Simulation summary

Q: What does DFT-PBE give for HfNbCN (space group P3m1)?
A: The DOS within ~0.2 eV of E_F is 0.175 states/eV per atom, the mean Fermi velocity ⟨v_F⟩ is 4.671 10⁵ m/s, the intraband plasma frequency ω_p (isotropic average) is 3.237 eV, the Drude ħω_p (ab-plane component) is 2.684 eV, the c-axis unscreened plasma energy is 4.128 eV and the bulk resistivity × MFP, directional mean is 26.69 10⁻¹⁶ Ω m².

Task: estimate the optB86b-vdW result for Hf₅S₃Se₇ (space group Cm) (remark: doubtful: it includes the strain energy of another functional's geometry).
Answer: formation energy from the elements -1.47 eV per atom